{"formula": "Si dangling bond (backed by one Ge, one O and one Si) with added F near the interface of SiO2 on Si0.5Ge0.5(001) strained to Si", "case": "0.7 Å into the Si0.5Ge0.5 from interface 2", "xc": "HISS", "remark": "one site in one model; shallow levels aren't counted; a lower structure may be missing", "defect charge q stable over the whole Si0.5Ge0.5 bandgap [e]": 0.00}